Computed values

A thin film exposing the (100) face of Ag<sub>3</sub>Sn (about 9 Å thick ({11-20} on the underlying hexagonal axes), with Cu for the outermost Ag) was studied in HSE06 hybrid DFT (remark: doubtful), where its density of states within about 0.2 eV of the Fermi level equals 0.370 states/eV per atom.

Within r2SCAN meta-GGA, the (001) face of CrRh<sub>2</sub> (I4<sub>1</sub>/amd) (22.6 Å film) (remark: doubtful) is found to have a density of states within about 0.2 eV of the Fermi level of 0.929 states/eV per atom, a spin polarisation near the Fermi level of 38.94 % and a largest spin moment on one atom of 3.395 μB.

The (010) face of TiIrGe (Pnma) (3.9 Å film) was studied in r2SCAN meta-GGA, where its density of states within about 0.2 eV of the Fermi level equals 0.720 states/eV per atom.

Within LDA+SOC, the (010) face of Fe<sub>3</sub>Si<sub>4</sub> (C2/m) (3.6 Å film) is found to have a density of states within about 0.2 eV of the Fermi level of 0.979 states/eV per atom, a largest spin moment on one atom of 1.963 μB and a largest orbital moment on one atom, in size of 0.074 μB.